Q: What does r²SCAN give for a gold dopant on a titanium site in tetragonal strontium titanate [No. 140] (in the q = -3 charge state)?
A: The Sr Bader charge (mean of 3 atoms, 3.5 Å from defect centre) is 1.62 e, the Ti Bader charge (mean of 2 atoms, 4.0 Å from defect centre) is 2.24 e and the Ti Bader charge (mean of 2 atoms, 4.6 Å from defect centre) is 2.23 e.

Q: What does r²SCAN give for an O atom (bonded to 3 In and 1 Zn; 3.06 Å from the defect) at an O vacancy holding one H (charge -1; as H on metal; the missing O was bonded to 2 In and 2 Zn; nearest metals In at 2.2 Å, In at 2.3 Å, Zn at 2.4 Å, Ga at 2.9 Å and Zn at 3.0 Å) in a-InGaZnO (In:Ga:Zn = 2:1:3) (remark: such values missed their lab check; a learned potential made the glass; it may ionize in a larger cell; metals trap two of the electrons, and in HSE06 such forms are almost never as stable as charge +1)?
A: The ¹⁷O quadrupole coupling C_Q (eQV_zz/h) is 2.35 MHz and the η (EFG) is 0.42.

Task: estimate the r2SCAN on r2SCAN+rVV10 geometries result for a C atom (in C8H20HfN2; bonded to 3 H and C; one of 4 alike) of the adsorbed product of the step O-Hf(NEt2)3* + H → O-Hf(NEt2)2* + HNEt2 (earlier: Hf(NEt2)4 binds at O-H and loses NEt2 as HNEt2) on (101)-oriented α-cristobalite SiO₂ with a single-silanol surface concentration of 4.9 × 10¹⁴ cm⁻² (surface coverage 0.61 nm⁻²) (remark: the product may have lower forms).
Answer: ground-state partial charge on C from Bader analysis 0.00 e, q_Bader(C) with the core hole (hole charge included) -1.10 e, Bader electrons gained by the adsorbate upon core-hole creation (overestimates the charge transfer) 0.11 and initial-state C 1s CLS range over like atoms (max − min) 0.46 eV

Q: What does r2SCAN+rVV10 on rescaled r2SCAN geometries give for nitrogen trapped by the nickel vacancy in nickel disilicide [No. 225] (remark: not checked against measurements)?
A: The common logarithm of the vacancy content per matrix atom that puts half of the N in N–vacancy complexes at 100 °C is -17.3, the common logarithm of the vacancy content per matrix atom that puts half of the N in N–vacancy complexes at 400 °C is -9.8 and the common logarithm of the vacancy content per matrix atom that puts half of the N in N–vacancy complexes at 800 °C is -6.3.

Task: estimate the r²SCAN result for a-In-Ga-Zn-O (In:Ga:Zn = 1:4:1) containing an Cl_i defect (at a site where it rests at charge -1 as a chloride ion, with Cl bonded to Zn at 2.50 Å, In at 2.60 Å, Zn at 2.66 Å, Fermi level at the conduction band minimum, against ½Cl2) (remark: a learned potential made the glass; not checked against measurements; one site in one model).
Answer: defect formation energy E^f[X^q] for q = -1 -1.05 eV

Q: What does PW6B95-D3(BJ)//ωB97X-D3(BJ) give for the reactant complex of the gas-phase oxidative addition Cu(acac) + CH3OH → CuH(CH3O)(acac) (singlet; acac: acetylacetonate) (remark: not checked against measurements)?
A: The enthalpy change from the free reactants at 298 K is -68.6 kJ/mol.

Q: What does rev-vdW-DF2 give for the band of the Ga-N stretch of N bonded to two C and Ga (mixed with the skeletal bend at N bonded to two C and Ga; the higher in wavenumber of 2 such; one mode per cell) at the reacting site after the step SiMe3(NMe2) → SiMe3* + NMe2* on bare GaAs(110) surface (A_cell = 1.4 nm²) (remark: the product may have lower forms)?
A: The harmonic vibrational frequency is 519 1/cm.

Q: What does rev-vdW-DF2 give for the band of the C-H stretch of CH bonded to two C and Ru (10 modes per cell) at the reacting site after the step RuCp2 → Ru(C5H5)* + C5H5* on Ru(0001), with a quarter layer of O in hcp hollows (2×2) (1.0 nm² cell) (remark: not checked against measurements; another conformer than in r2SCAN+rVV10; the product may have lower forms)?
A: The infrared intensity per cell for polarization perpendicular to the surface is 2.4 km/mol.

Task: estimate the r²SCAN result for the Ge_2O≡Ge• dangling bond with added OH, near the Al₂O₃/Ge(001) interface (0.2 Å into the germanium from its lower (001) interface with Al₂O₃ (interface 2)) (remark: one site in one model; shallow levels aren't counted; a lower structure may be missing; the passivant also bonds to other atoms).
Answer: thermodynamically stable charge state across the entire band gap of Ge 0.00 e

Q: What does HSE06-D3(BJ)//r2SCAN+rVV10 give for the etch step (*Ge)2(*GeF)GeF + H2O(g) → (*Ge)2(*GeF)Ge(OH) + HF(g) (H2O replacing F) on Ge(100)-(2×1), with one F on each dimer atom (1.28 nm² cell) (remark: not checked against measurements)?
A: The reactant adsorption energy (negative if bound) is -0.63 eV, the E_rxn (non-interacting products minus non-interacting reactants) is 0.11 eV, the energy change on forming the adsorbed products from the separated reactants is -0.42 eV and the energy required to desorb the volatile reaction product is 0.53 eV.

Task: estimate the HSE06 result for a sodium dopant on an aluminum site in ordered Ga₀.₂₅Al₀.₇₅P [No. 215] (ordered alloy).
Answer: ZPL position for electron capture by a center of charge -1 1.22 eV, structural relaxation energy after a defect of charge -1 captures an electron 0.33 eV, mean energy of the phonons coupled to electron capture by a center of charge -1 35 meV, lower-bound estimate of the Huang–Rhys parameter S for electron trapping in charge state -1 9.4, classical electron capture barrier ΔE_b (initial charge -1) 0.61 eV and emission peak energy for radiative electron capture in charge state -1 0.90 eV

Task: estimate the PBEsol ΔSCF on r2SCAN+rVV10 geometries result for a surface O atom (bonded to 3 La, and to B of the adsorbate; 0.8 Å below the adsorbate-free surface's top heavy atom) beside reacted B2H6 (rearranged) on hydroxylated hexagonal La2O3(0001), with 10.0 OH per nm² (coverage 0.83 per nm²) (remark: its lab check passed, but had no case like this; one of several forms of this termination; the surface is metastable, as it has a lower form; the substrate's O line converged slowly; other products may be lower; a little less sure, as it converged slowly).
Answer: O 1s core-level shift with respect to the substrate line 1.62 eV